Simulation summary

1. DyPt4In4 (space group P63/mmc, no. 194): r²SCAN number of 5d electrons per dysprosium atom in filled states 2.1, centre of gravity of the occupied Dy 5d states with respect to the Fermi energy -2.97 eV, number of 5d electrons per platinum atom in filled states 9.0, centre of gravity of the occupied Pt 5d states with respect to the Fermi energy -3.37 eV, number of 5s electrons per indium atom in filled states 1.1, centre of gravity of the occupied In 5s states with respect to the Fermi energy -6.25 eV
2. Ba2RhAg2 (space group C2/m, no. 12): r²SCAN elastic stiffness constant C46 2.2 GPa